Calculated properties

* BuOH adsorbed on bare θ-TaN(0001), ending in Ta, molecular adsorption, coverage 1.12 nm⁻²: r2SCAN+rVV10 (remark: the surface is metastable, as it has a lower form; at best metastable, as a reacted form is lower in r2SCAN+rVV10) d$_{min}$(O_ads-Ta_surf) 2.18 Å, largest Δd(C-O) on adsorption 0.031 Å, largest Δd(O-H) on adsorption 0.011 Å, largest Δd(C-H) on adsorption 0.010 Å